| compound | case | theory | remark | result |
|---|---|---|---|---|
| hydroxylated anatase TiO$_{2}$(001) at a terminal OH coverage of 4.7 nm⁻² | Zr atom (in C6H18N3Zr; bonded to 3 N, and to 3 O of the surface) of the adsorbed product of the step O-H* + Zr(NMe2)4 → O-Zr(NMe2)3* + HNMe2, at a coverage of 0.78/nm² | HSE06 ΔSCF on r²SCAN+rVV10 geometries | not checked against measurements; the real surface's full reconstruction is left out; the product may have lower forms; less sure for a transition metal in a compound | core-level binding-energy shift of Zr 3d5/2 with respect to Zr bonded to 4 N in Zr(NMe2)4 vapor 1.47 eV |
| bare, unpassivated ($\bar{1}$11) surface of the monoclinic polymorph of ZrO$_{2}$ | surface Zr atom (bonded to 6 O, and to O of the adsorbate; 1.4 Å below the adsorbate-free surface's top heavy atom; one of 2 alike) beside reacted EtCOOH (split into C3H5O2 (on Zr) and H (on O)), at a coverage of 0.75/nm² | PBEsol ΔSCF on r²SCAN+rVV10 geometries | its lab check passed, but had no case like this; other products may be lower; less sure for a transition metal in a compound | Zr 3d5/2 BE shift from the substrate signal -0.04 eV |
| hydroxylated α-Al2O3(0001), with 5.1 terminal OH and 5.1 bridging OH per nm² | Zr atom (in C9H17N2Zr; bonded to 2 N and 5 C, and to O of the surface) of the adsorbed product of the step O-H* + ZrCp(NMe2)3 → O-Zr(C5H5)(NMe2)2* + HNMe2, coverage 0.73 per nm² | HSE06 ΔSCF on r²SCAN+rVV10 geometries | not checked against measurements; the product may have lower forms; less sure for a transition metal in a compound | Zr 3d5/2 BE shift relative to Zr with 3 N and 5 C neighbors in free ZrCp(NMe2)3 molecules 1.45 eV |
| dried a-SiO$_{2}$ slab with a free OH coverage of 1.4 nm⁻² and strained Si exposed at the surface | Zr atom (bonded to 3 N and 5 C, and to O of the surface) of intact adsorbed ZrCp(NMe2)3, at a coverage of 0.69/nm² | PBEsol ΔSCF on r²SCAN+rVV10 geometries | not checked against measurements; one small patch, and a learned potential made the glass; the surface is metastable, as it has a lower form; partly dissociated, with a bond stretched by over 18%; at best metastable, as a reacted form is lower; less sure for a transition metal in a compound | Zr 3d5/2 BE shift relative to Zr with 3 N and 5 C neighbors in free ZrCp(NMe2)3 molecules 2.00 eV |